Formula; Symmetry; Case; Functional; Remark; Result
VCoNi2Si5; Imm2; -; PET-OMat-S (machine-learned potential); -; "modulus of rigidity (Hill average) 55.58 GPa; Young's modulus (Voigt–Reuss–Hill average) 148.8 GPa; Hill-averaged Poisson ratio 0.339; vL (polycrystal) 6.668 km/s; shear sound speed (polycrystalline) 3.294 km/s; θD from elastic constants 465.3 K"
Cs5AuAs2; R-3m; -; GGA-PBEsol; -; calculated minimum direct band gap 1.107 eV
Ag3SiTe4; I-42m; Se dopant on a Te site, 1-in-16 replacement; r²SCAN; -; average DOS within approximately ±0.4 eV of the Fermi level 0.492 states/eV per atom
Sc2Ni12P7; P-6; neutral vacant P site (3-fold site), relative to the pure elements, supercell of 42 atoms; SevenNet-0 (machine-learned potential); -; E_form 1.31 eV
V4Pd (100) surface; Fmmm; thickness t = 9.2 Å; HSEsol; doubtful: it includes the strain energy of another functional's geometry; γ_surf 2.73 J/m2
A15 trimolybdenum silicide; -; Sr dopant on a Mo site, 1-in-24 replacement; HSE; -; average DOS within approximately ±0.4 eV of the Fermi level 0.401 states/eV per atom
Li3YAs2; -; (10-10) film, about 11 Å thick (on the ordered crystal's own axes), with Ag for the outermost Li; HSE; -; calculated minimum direct band gap 0.693 eV
Ca2Ir2InSn3; Cm; neutral interstitial Sn, relative to the pure elements, supercell of 32 atoms; optPBE-vdW; doubtful: it includes the strain energy of another functional's geometry; E_form 3.24 eV